Computed values

[r²SCAN+D3(BJ)-ATM] CaSc2In9 in P4/mmm, neutral Ca-on-Sc antisite, 24-atom cell, from the pure elements: defect formation enthalpy ΔHf = 0.05 eV
[HSE06] CaTlTeI in R3m (remark: doubtful: it includes the strain energy of another functional's geometry): E_f = -1.29 eV atom⁻¹
[r2SCAN] LaAgZn2 (110) in Fm-3m, 7.2 Å thick layer: density of electronic states g(E) within roughly 0.2 eV on either side of the Fermi level = 0.825 states/eV per atom
[r2SCAN] Sr2CuS3 in Immm: density of electronic states g(E) within roughly 0.4 eV on either side of the Fermi level = 0.122 states/eV per atom
[r2SCAN] Sc4Co2Au, (0001) film, about 14 Å thick (on the ordered crystal's own axes): density of electronic states g(E) within roughly 0.2 eV on either side of the Fermi level = 0.593 states/eV per atom
[r2SCAN] InGa6P3As4 in R3m: a = 3.986 angstrom, cell parameter along the c axis = 68.46 angstrom
[r²SCAN+SOC] scrutinyite (PbO2), lead-site iron (FePb), dopant: Fe, 25%: net spin magnetic moment per cell = 2.026 μB, largest on-site spin moment = 1.830 μB, largest magnitude of the atomic orbital moment μL = 0.005 μB
[r2SCAN] Cs2SeO3 in P-3m1 (remark: doubtful): conduction-band effective mass = 2.15 m_e